* ordered Sn0.25Si0.25Ge0.5 (Pm, #6), neutral Sn-on-Ge antisite defect (next to 3 Ge and 1 Sn), 32-atom cell: LC-ωPBE calculated largest energy gap near the Fermi level 4.106 eV, calculated ε(lowest unoccupied) − ε(highest occupied) 4.106 eV
* Ba3Sc2WO9 (P-3m1), neutral O vacancy (next to 1 W), 30-atom cell, from the pure elements: WC (remark: doubtful: it includes the strain energy of another functional's geometry) ΔEf 6.4 eV
* calcium manganese phosphide Ca5MnP4 (Cm, #8), (010) surface, 8.1 Å film: HSE06 (remark: not the ground state) ionization potential 3.4 eV
* copper mercury indium telluride CuHgInTe3 (Cm, #8): HSE06 calculated largest energy gap near the Fermi level 0.494 eV, calculated ε(lowest unoccupied) − ε(highest occupied) 0.494 eV
* MgVO3 (Cmcm), S substituting for O (2-fold site), 1 in 24: HSE06 substitutional energy 3.6 eV
* BaClO3V (Pnma, #62), S substitutional on O (2-fold site), 1 in 24: PBEsol substitutional energy 3.0 eV
* Fe-Pt-In compound FePt12In3 (P4/mmm, #123): N12 D(E) averaged from about 0.4 eV below to about 0.4 eV above EF 0.771 states/eV per atom, spin polarisation near the Fermi level -6.16 %, maximum local spin moment 3.139 μB
* barium magnesium silver germanide BaMgAgGe2 (I-4m2, #119), (100) surface, 9.0 Å film: PBEsol surface energy per unit area 0.9 J/m2
* SrAg2Te2 (P-3m1), (10-11) surface, 3.5 Å film: r²SCAN CBM depth below vacuum 2.9 eV
* barium strontium manganese fluoride BaSrMn2F12 (R-3m, #166): r²SCAN isotropic aggregate VP 4.723 km/s, vt (polycrystal) 2.501 km/s, ΘD (elastic) 353.5 K
* Zr-Pt-Hg compound ZrPt4Hg4 (I4/mmm, #139): r2SCAN-L D(E) averaged from about 0.4 eV below to about 0.4 eV above EF 0.624 states/eV per atom
* Pt-Ni-Cu-Al compound PtNi2CuAl4 (P4mm, #99): PBEsol average volume per atom 13 A^3/atom
* hafnium niobium tin sulfide HfNbSn2S8 (P3m1, #156), Br substitutional on S (site 7 of 8), 1 in 24: r2SCAN-L (remark: doubtful: it includes the strain energy of another functional's geometry) substitutional energy 0.3 eV
* Sc3P (Pnma), neutral Sc vacancy (14-fold site), 32-atom cell, Sc-rich: PBEsol ΔEf 2.6 eV
* calcium copper oxide CaCu2O3 (Pmmn, #59), Ag substitutional on Cu, 1 in 16: r²SCAN (remark: doubtful: the cells may differ in a second way, such as a distortion that only some of them made, so their differences needn't come from the stated change) D(E) averaged from about 0.4 eV below to about 0.4 eV above EF 0.236 states/eV per atom
* ordered PbS0.75Se0.25(010) surface (Pmmn, #59), 9.0 Å film: HSE06 calculated minimum direct energy gap 1.511 eV
* CsSr2Nb3O10 (P4/mmm), neutral Sr vacancy, 32-atom cell: r2SCAN+D3(BJ) total magnetic moment per cell 2 μB, maximum local spin moment 0.321 μB
* Hf-Ti-Mo-Ni compound HfTiMoNi, thin film exposing the (110) face, about 9 Å thick: PBEsol unit-cell edge length a 4.424 Å, unit-cell parameter b 6.256 Å, mean distance to the closest neighbouring atom 2.584 Å, distance between the outermost atomic planes 6.715 Å
* cesium lithium iron chloride Cs2LiFeCl6 (Fm-3m, #225), (110) surface, 7.1 Å film: HSE06 (remark: not the ground state) CBM depth below vacuum 4.4 eV
* barium calcium fluoride Ba2CaF6 (Immm, #71): r²SCAN unit-cell edge length a 4.217 Å, unit-cell parameter b 5.993 Å, unit cell dimension c 12.50 Å
* V4AuAsN2 (P-6m2), (11-20) surface, 6.0 Å film: r²SCAN D(E) averaged from about 0.2 eV below to about 0.2 eV above EF 0.707 states/eV per atom
* Sc8ZrN6 (R-3), O substituting for N, 16.7% O: r²SCAN unit-cell edge length a 5.573 Å, unit cell dimension c 23.66 Å, average distance from the dopant site to its 6 nearest neighbors 2.263 Å, change in cell volume per atom -0.574 %
* W-Nb-Mo-Pt compound W6Nb3Mo3Pt4 (Fmm2, #42): r²SCAN D(E) averaged from about 0.4 eV below to about 0.4 eV above EF 0.868 states/eV per atom
* lutetium cobalt germanide LuCo2Ge2 (I4/mmm, #139), (100) surface, 7.7 Å film: HSE06 (remark: doubtful: it includes the strain energy of another functional's geometry) surface energy per unit area 2.1 J/m2